According to r2SCAN, Mn3FeGe3 in Cmcm has a ΔE<sub>f</sub> of -0.09 eV atom⁻¹.